HSE06 run on rhombohedral perovskite AlLaO3, nitrogen-on-oxygen substitution, lowest-energy structure taken separately for each charge (remark: rough, as the host's stress is far from linear; not checked against measurements) finished: change in defect formation energy at -1.5% volumetric strain under hydrostatic deformation, charge state -1, Fermi level at the VBM = 55 meV, change in defect formation energy at +1.5% volumetric strain under hydrostatic deformation, charge state -1, Fermi level at the VBM = -54 meV, change in defect formation energy at +2% biaxial strain in the (001) plane for charge state -1, with the Fermi level at the VBM = -178 meV, formation enthalpy change of the defect in charge state -1 with uniaxial loading along [100] to -1% strain, preferred orientation, Fermi energy at the valence-band edge = -108 meV, formation enthalpy change of the defect in charge state -1 with uniaxial loading along [100] to +1% strain, preferred orientation, Fermi energy at the valence-band edge = -61 meV
HSE06 run on GaN, phosphorus-on-nitrogen substitution paired with a nitrogen interstitial, lowest-energy structure taken separately for each charge (remark: not checked against measurements) finished: change in defect formation energy at -1.5% volumetric strain under hydrostatic deformation, charge state +1, Fermi level at the VBM = 342 meV, change in defect formation energy at +1.5% volumetric strain under hydrostatic deformation, charge state +1, Fermi level at the VBM = -334 meV, change in defect formation energy at -2% biaxial strain in the (001) plane for charge state +1, with the Fermi level at the VBM = 869 meV, change in defect formation energy at +2% biaxial strain in the (001) plane for charge state +1, with the Fermi level at the VBM = -785 meV, formation enthalpy change of the defect in charge state +1 with uniaxial loading along [100] to -1% strain, preferred orientation, Fermi energy at the valence-band edge = 121 meV, formation enthalpy change of the defect in charge state +1 with uniaxial loading along [100] to +1% strain, preferred orientation, Fermi energy at the valence-band edge = -174 meV
HSE06 run on HfO2 (Pca21, no. 29), aluminum-on-hafnium substitution paired with a fluorine-on-oxygen substitution, lowest-energy structure taken separately for each charge (remark: not checked against measurements) finished: ΔE^f (q = 0, hydrostatic, ΔV/V0 = -1.5%) = -45 meV, ΔE^f (q = 0, hydrostatic, ΔV/V0 = +1.5%) = 23 meV, ΔE_form (-2% biaxial strain, (001) plane, q = 0) = -151 meV, ΔE_form (+2% biaxial strain, (001) plane, q = 0) = -28 meV, formation energy change ΔE_form of the defect in charge state 0 (uniaxial stress ∥ [100], -1% strain) = 20 meV, formation energy change ΔE_form of the defect in charge state 0 (uniaxial stress ∥ [100], +1% strain) = -38 meV
HSE06 run on Si, substitutional rhenium dopant, lowest-energy structure taken separately for each charge finished: ΔE^f (q = 0, hydrostatic, ΔV/V0 = -1.5%) = 18 meV, ΔE^f (q = 0, hydrostatic, ΔV/V0 = +1.5%) = -17 meV, change in defect formation energy at -2% biaxial strain in the (001) plane, most favorable orientation, charge state 0 = -27 meV, change in defect formation energy at +2% biaxial strain in the (001) plane, most favorable orientation, charge state 0 = -68 meV, formation energy at -1% strain under [110] uniaxial stress relative to the unstrained crystal, charge state 0, energetically most favourable orientation = -5 meV, formation energy at +1% strain under [110] uniaxial stress relative to the unstrained crystal, charge state 0, energetically most favourable orientation = -14 meV
HSE06 run on 4H-CSi, fluorine-on-carbon substitution, lowest-energy structure taken separately for each charge (remark: not checked against measurements) finished: change in defect formation energy at -1.5% volumetric strain under hydrostatic deformation, charge state +3, Fermi level at the VBM = 104 meV, change in defect formation energy at +1.5% volumetric strain under hydrostatic deformation, charge state +3, Fermi level at the VBM = -107 meV, change in defect formation energy at -2% biaxial strain in the (001) plane for charge state +3, with the Fermi level at the VBM = 452 meV, change in defect formation energy at +2% biaxial strain in the (001) plane for charge state +3, with the Fermi level at the VBM = -29 meV, formation enthalpy change of the defect in charge state +3 with uniaxial loading along [100] to -1% strain, preferred orientation, Fermi energy at the valence-band edge = 238 meV, formation enthalpy change of the defect in charge state +3 with uniaxial loading along [100] to +1% strain, preferred orientation, Fermi energy at the valence-band edge = 38 meV
PBEsol run on Ir, substitutional platinum dopant (remark: this method missed its lab check) finished: change in defect formation energy at -1.5% volumetric strain under hydrostatic deformation = 34 meV, change in defect formation energy at +1.5% volumetric strain under hydrostatic deformation = -34 meV, E_f(ε) − E_f(0) for biaxial strain ε = -2% in the (111) plane = 58 meV, E_f(ε) − E_f(0) for biaxial strain ε = +2% in the (111) plane = -77 meV, ΔEf at -1% strain under uniaxial stress along [100] = 9 meV, ΔEf at +1% strain under uniaxial stress along [100] = -11 meV
HSE06 run on HfO4Si (I41/amd, no. 141), silicon on the hafnium site, lowest-energy structure taken separately for each charge (remark: the supercell may bias an open shell's anisotropy; not checked against measurements) finished: change in defect formation energy at -1.5% volumetric strain under hydrostatic deformation, charge state -1, Fermi level at the VBM = 38 meV, change in defect formation energy at +1.5% volumetric strain under hydrostatic deformation, charge state -1, Fermi level at the VBM = -78 meV, formation enthalpy change of the defect in charge state -1 with uniaxial loading along [100] to -1% strain, preferred orientation, Fermi energy at the valence-band edge = -40 meV, formation enthalpy change of the defect in charge state -1 with uniaxial loading along [100] to +1% strain, preferred orientation, Fermi energy at the valence-band edge = -51 meV
HSE06 run on MgO, silver-on-magnesium substitution, lowest-energy structure taken separately for each charge (remark: the supercell may bias an open shell's anisotropy; not checked against measurements) finished: ΔE^f (q = 0, hydrostatic, ΔV/V0 = -1.5%) = 122 meV, ΔE^f (q = 0, hydrostatic, ΔV/V0 = +1.5%) = -118 meV, change in defect formation energy at -2% biaxial strain in the (001) plane, most favorable orientation, charge state 0 = 79 meV, change in defect formation energy at +2% biaxial strain in the (001) plane, most favorable orientation, charge state 0 = -302 meV, formation energy at -1% strain under [110] uniaxial stress relative to the unstrained crystal, charge state 0, energetically most favourable orientation = 15 meV, formation energy at +1% strain under [110] uniaxial stress relative to the unstrained crystal, charge state 0, energetically most favourable orientation = -74 meV
PBEsol run on rock-salt CTi (Fm-3m, no. 225), gold-on-titanium substitution (remark: not checked against measurements) finished: change in defect formation energy at -1.5% volumetric strain under hydrostatic deformation = 84 meV, change in defect formation energy at +1.5% volumetric strain under hydrostatic deformation = -82 meV, E_f(ε) − E_f(0) for biaxial strain ε = -2% in the (001) plane = 194 meV, E_f(ε) − E_f(0) for biaxial strain ε = +2% in the (001) plane = -155 meV, ΔEf at -1% strain under uniaxial stress along [100] = 38 meV, ΔEf at +1% strain under uniaxial stress along [100] = -33 meV
HSE06 run on InGaZnO4 (P2/m), Sn on In's site next to a vacancy of Zn, with its cations ordered, in its lowest form at each charge (remark: not checked against measurements) finished: change in defect formation energy at -1.5% volumetric strain under hydrostatic deformation, charge state -1, Fermi level at the VBM = -59 meV, change in defect formation energy at +1.5% volumetric strain under hydrostatic deformation, charge state -1, Fermi level at the VBM = 34 meV, change in defect formation energy at -2% biaxial strain in the (001) plane for charge state -1, with the Fermi level at the VBM = 50 meV, change in defect formation energy at +2% biaxial strain in the (001) plane for charge state -1, with the Fermi level at the VBM = -86 meV, ΔE^f (q = -1, EF = Ev, σ ∥ [100], ε = -1%) = 9 meV, ΔE^f (q = -1, EF = Ev, σ ∥ [100], ε = +1%) = -10 meV
RPBE run on Ni, substitutional tungsten dopant (remark: this method missed its lab check) finished: change in defect formation energy at -1.5% volumetric strain under hydrostatic deformation = 77 meV, change in defect formation energy at +1.5% volumetric strain under hydrostatic deformation = -71 meV, E_f(ε) − E_f(0) for biaxial strain ε = -2% in the (111) plane = 156 meV, E_f(ε) − E_f(0) for biaxial strain ε = +2% in the (111) plane = -124 meV, ΔEf at -1% strain under uniaxial stress along [100] = 14 meV, ΔEf at +1% strain under uniaxial stress along [100] = -14 meV
PBEsol run on B2 AlRu, niobium-on-ruthenium substitution (remark: not checked against measurements) finished: change in defect formation energy at -1.5% volumetric strain under hydrostatic deformation = 142 meV, change in defect formation energy at +1.5% volumetric strain under hydrostatic deformation = -139 meV, E_f(ε) − E_f(0) for biaxial strain ε = -2% in the (001) plane = 185 meV, E_f(ε) − E_f(0) for biaxial strain ε = +2% in the (001) plane = -205 meV, ΔEf at -1% strain under uniaxial stress along [100] = 32 meV, ΔEf at +1% strain under uniaxial stress along [100] = -35 meV
HSE06 run on alpha-quartz SiO2 (P3221), C on Si's site next to P on Si's site, in its lowest form at each charge (remark: not checked against measurements) finished: change in defect formation energy at -1.5% volumetric strain under hydrostatic deformation, charge state +1, Fermi level at the VBM = -85 meV, change in defect formation energy at +1.5% volumetric strain under hydrostatic deformation, charge state +1, Fermi level at the VBM = 89 meV, change in defect formation energy at -2% biaxial strain in the (001) plane for charge state +1, with the Fermi level at the VBM = -229 meV, change in defect formation energy at +2% biaxial strain in the (001) plane for charge state +1, with the Fermi level at the VBM = 232 meV, formation enthalpy change of the defect in charge state +1 with uniaxial loading along [100] to -1% strain, preferred orientation, Fermi energy at the valence-band edge = -82 meV, formation enthalpy change of the defect in charge state +1 with uniaxial loading along [100] to +1% strain, preferred orientation, Fermi energy at the valence-band edge = 36 meV
PBEsol run on θ-Al2Cu, zirconium-on-copper substitution (remark: not checked against measurements) finished: change in defect formation energy at -1.5% volumetric strain under hydrostatic deformation = 195 meV, change in defect formation energy at +1.5% volumetric strain under hydrostatic deformation = -188 meV, E_f(ε) − E_f(0) for biaxial strain ε = -2% in the (001) plane = 55 meV, E_f(ε) − E_f(0) for biaxial strain ε = +2% in the (001) plane = -44 meV, ΔEf at -1% strain under uniaxial stress along [100] = 4 meV, ΔEf at +1% strain under uniaxial stress along [100] = -5 meV
HSE06 run on β-N4Si3, palladium-on-silicon substitution, lowest-energy structure taken separately for each charge (remark: the spin is unsure; the supercell may bias an open shell's anisotropy; not checked against measurements) finished: change in defect formation energy at -1.5% volumetric strain under hydrostatic deformation, charge state -1, Fermi level at the VBM = 283 meV, change in defect formation energy at +1.5% volumetric strain under hydrostatic deformation, charge state -1, Fermi level at the VBM = -281 meV, change in defect formation energy at -2% biaxial strain in the (001) plane for charge state -1, with the Fermi level at the VBM = 488 meV, change in defect formation energy at +2% biaxial strain in the (001) plane for charge state -1, with the Fermi level at the VBM = -565 meV, formation enthalpy change of the defect in charge state -1 with uniaxial loading along [100] to -1% strain, preferred orientation, Fermi energy at the valence-band edge = 24 meV, formation enthalpy change of the defect in charge state -1 with uniaxial loading along [100] to +1% strain, preferred orientation, Fermi energy at the valence-band edge = -124 meV
HSE06 run on hexagonal La2O3, yttrium-on-lanthanum substitution, lowest-energy structure taken separately for each charge (remark: the supercell may bias an open shell's anisotropy; not checked against measurements) finished: change in defect formation energy at -1.5% volumetric strain under hydrostatic deformation, charge state +1, Fermi level at the VBM = -33 meV, change in defect formation energy at +1.5% volumetric strain under hydrostatic deformation, charge state +1, Fermi level at the VBM = 22 meV, change in defect formation energy at +2% biaxial strain in the (001) plane for charge state +1, with the Fermi level at the VBM = 79 meV, formation enthalpy change of the defect in charge state +1 with uniaxial loading along [100] to -1% strain, preferred orientation, Fermi energy at the valence-band edge = 27 meV, formation enthalpy change of the defect in charge state +1 with uniaxial loading along [100] to +1% strain, preferred orientation, Fermi energy at the valence-band edge = 12 meV